Simulation summary

We ran r2SCAN meta-GGA on ScTaC₂ (R3̄m) (+1.6% biaxial strain in the (0001) plane) and found that its density of states within about 0.2 eV of the Fermi energy is 0.130 states/eV per atom, its strain energy is 10.32 meV per atom and its mean in-plane stress σ∥ (positive = tensile) is 8.523 GPa.
We ran r2SCAN meta-GGA on Cs-I (-2.4% uniaxial strain along [001], other dimensions held) and found that its density of states within about 0.2 eV of the Fermi energy is 1.183 states/eV per atom and its mean Fermi velocity ⟨vF⟩ is 6.089 10⁵ m/s.
When TaSiC₂ (P3m1) (-1% biaxial strain in the (0001) plane) is calculated with DFT (PBEsol), the density of states within about 0.2 eV of the Fermi energy is 0.237 states/eV per atom, the strain energy is 3.614 meV per atom and the mean in-plane stress σ∥ (positive = tensile) is -4.246 GPa.
We ran rSCAN on ScNbSi2 (Amm2) and found that its density of states within about 0.2 eV of the Fermi energy is 0.650 states/eV per atom and its mean Fermi velocity ⟨vF⟩ is 3.556 10⁵ m/s.
We ran PBE+D3(BJ) on Au₇Cu₃ (C2) (-3% biaxial strain in the (100) plane) (remark: doubtful: the k-mesh, or the interpolation on it, may be too coarse) and found that its density of states within about 0.2 eV of the Fermi energy is 0.287 states/eV per atom.
We ran TPSS on TiMoC (P3m1) and found that its density of states within about 0.2 eV of the Fermi energy is 0.564 states/eV per atom and its mean Fermi velocity ⟨vF⟩ is 2.061 10⁵ m/s.
We ran DFT (PBEsol) on fluorite-type PtAl2 (Fm-3m) (-1% biaxial strain in the (001) plane) and found that its density of states within about 0.2 eV of the Fermi energy is 0.394 states/eV per atom, its mean Fermi velocity ⟨vF⟩ is 9.811 10⁵ m/s, its strain energy is 1.773 meV per atom and its mean in-plane stress σ∥ (positive = tensile) is -1.631 GPa.
When Ru₃NiCuAl₃ (Amm2) (-0.5% biaxial strain in the (001) plane) is calculated with RPBE, the density of states within about 0.2 eV of the Fermi energy is 0.937 states/eV per atom.
We ran DFT (PBEsol) on ordered Hf₀.₂Ti₀.₈N (Immm) (+1.2% shear strain between [010] and [001]) and found that its density of states within about 0.2 eV of the Fermi energy is 0.409 states/eV per atom.
When CoCu2 (P-3m1) (on the lattice of PtCu2) is calculated with r2SCAN meta-GGA, the density of states within about 0.2 eV of the Fermi energy is 0.716 states/eV per atom, the mean Fermi velocity ⟨vF⟩ is 4.011 10⁵ m/s, the degree of spin polarisation around EF is -57.18 % and the maximum spin magnetic moment on a single atom is 2.062 μ_B.
When NaSn₂As₂ (R3̄m) (-0.5% biaxial strain in the (0001) plane) is calculated with BLYP, the density of states within about 0.2 eV of the Fermi energy is 0.357 states/eV per atom, the strain energy is 0.336 meV per atom and the mean in-plane stress σ∥ (positive = tensile) is -0.410 GPa.
When Sr₂ZrRuO₆ (C2/m) (+1.5% uniaxial strain along [100]) is calculated with DFT (PBE), the density of states within about 0.2 eV of the Fermi energy is 0.261 states/eV per atom, the degree of spin polarisation around EF is -98.19 %, the maximum spin magnetic moment on a single atom is 1.411 μ_B, the strain energy is 1.768 meV per atom and the uniaxial stress (+ tensile, − compressive) is 2.790 GPa.
When Ta₅Al₂C₃ (R3̄m) (+2% biaxial strain in the (0001) plane) is calculated with r2SCAN meta-GGA, the density of states within about 0.2 eV of the Fermi energy is 0.237 states/eV per atom, the strain energy is 14.64 meV per atom and the mean in-plane stress σ∥ (positive = tensile) is 8.070 GPa.
When ordered Sn₀.₅Ge₀.₅ (P2) is calculated with AM05, the density of states within about 0.2 eV of the Fermi energy is 0.426 states/eV per atom.
We ran DFT (PBE) on WSe3 (Pm-3m) and found that its density of states within about 0.2 eV of the Fermi energy is 0.720 states/eV per atom and its mean Fermi velocity ⟨vF⟩ is 5.651 10⁵ m/s.
When WPI (P6̄m2) is calculated with r2SCAN+rVV10, the density of states within about 0.2 eV of the Fermi energy is 0.654 states/eV per atom.
We ran DFT (PBE) on CoPt2Ni (Cm) (-0.5% uniaxial strain along [100]) and found that its density of states within about 0.2 eV of the Fermi energy is 1.164 states/eV per atom, its mean Fermi velocity ⟨vF⟩ is 2.860 10⁵ m/s, its degree of spin polarisation around EF is -55.74 % and its maximum spin magnetic moment on a single atom is 1.867 μ_B.
We ran DFT (PBE) on PbB₂CGe (Ima2) and found that its density of states within about 0.2 eV of the Fermi energy is 0.185 states/eV per atom.
When Cd₃SSe₂ (P3̄m1) is calculated with DFT (PBEsol) (remark: doubtful), the density of states within about 0.2 eV of the Fermi energy is 0.157 states/eV per atom.
We ran DFT (PBEsol) on YInP₂ (P4/mmm) and found that its density of states within about 0.2 eV of the Fermi energy is 0.362 states/eV per atom and its mean Fermi velocity ⟨vF⟩ is 5.506 10⁵ m/s.
We ran DFT (PBE) on CoPdCu (P3̄m1) (+0.75% biaxial strain in the (0001) plane) and found that its density of states within about 0.2 eV of the Fermi energy is 0.950 states/eV per atom, its degree of spin polarisation around EF is -63.92 % and its maximum spin magnetic moment on a single atom is 1.757 μ_B.
When Co₂NiAgAl₄ (Pmmm) (-0.5% uniaxial strain along [100]) is calculated with DFT (PBEsol), the density of states within about 0.2 eV of the Fermi energy is 0.435 states/eV per atom, the degree of spin polarisation around EF is 4.26 %, the maximum spin magnetic moment on a single atom is 0.481 μ_B, the strain energy is 0.138 meV per atom and the uniaxial stress (+ tensile, − compressive) is -0.605 GPa.
When YNbNiZn (Pm) is calculated with r2SCAN meta-GGA, the density of states within about 0.2 eV of the Fermi energy is 0.945 states/eV per atom and the mean Fermi velocity ⟨vF⟩ is 2.038 10⁵ m/s.
We ran PW91 on NbW₂Si₆ (C222) and found that its density of states within about 0.2 eV of the Fermi energy is 0.248 states/eV per atom.
We ran DFT-LDA on rock salt VC and found that its density of states within about 0.2 eV of the Fermi energy is 0.531 states/eV per atom and its mean Fermi velocity ⟨vF⟩ is 4.871 10⁵ m/s.
We ran DFT (PBE) on HfSi3C2Ge2 (P3m1) and found that its density of states within about 0.2 eV of the Fermi energy is 0.288 states/eV per atom.
We ran DFT (PBEsol) on ordered PtSi₀.₂₅Ge₀.₇₅ (Pm) and found that its density of states within about 0.2 eV of the Fermi energy is 0.240 states/eV per atom.
When Ti₄In₂CN (P3̄m1) (-3% uniaxial strain along [11-20]) is calculated with DFT-LDA, the density of states within about 0.2 eV of the Fermi energy is 0.417 states/eV per atom.
When Ni3Fe (Pm-3m) is measured, the ordered moment is 3.1 μB (single crystal, for Fe, 300 K, atomically ordered, neutron scattering). We ran AM05 on awaruite (Ni₃Fe) and found that its density of states within about 0.2 eV of the Fermi energy is 0.728 states/eV per atom, its mean Fermi velocity ⟨vF⟩ is 3.278 10⁵ m/s, its degree of spin polarisation around EF is -58.42 % and its maximum spin magnetic moment on a single atom is 2.756 μ_B.
We ran DFT (PBE) on VSnS₂Se₂ (P3m1) (on the lattice of NbSnS2Se2) and found that its density of states within about 0.2 eV of the Fermi energy is 0.446 states/eV per atom, its degree of spin polarisation around EF is 80.27 % and its maximum spin magnetic moment on a single atom is 1.298 μ_B.
We ran DFT-LDA on NbRuRhCo (Pmmm) and found that its density of states within about 0.2 eV of the Fermi energy is 0.905 states/eV per atom and its mean Fermi velocity ⟨vF⟩ is 4.013 10⁵ m/s.
We ran DFT (PBEsol) on HfNb₂N₃ (I4/mmm) and found that its density of states within about 0.2 eV of the Fermi energy is 0.408 states/eV per atom.